First-principles data

formula	symmetry	system	theory	remark	principal ¹⁷⁷Hf hyperfine value (smallest in size) [MHz]	principal ¹⁷⁷Hf hyperfine value (middle in size) [MHz]	principal ¹⁷⁷Hf hyperfine value (largest in size) [MHz]
m-HfO2	-	Ca at the Hf position (Ca_Hf), charge -1, spin 1/2, about C1 symmetry, nucleus: Hf with 7 O at 2.04 to 2.22 Å, 2.2 Å from the atom with the most spin	hybrid DFT (HSE06)	this charge is never the stable one; the isotropic part lacks core polarization	-14.8	-15.7	-17.3
ordered Hf0.5Zr0.5O2	Pc, monoclinic	complex formed by Ta at the Hf position and Sc at the Hf position (Ta_Hf–Sc_Hf), polar orthorhombic phase, Hf and Zr in alternate (001) planes, charge +1, spin 1/2, about C1 symmetry, nucleus: Hf with 7 O at 2.04 to 2.25 Å, 2.25 Å from the atom with the most spin	hybrid DFT (HSE06)	the isotropic part lacks core polarization	-14.1	-15.2	-16.5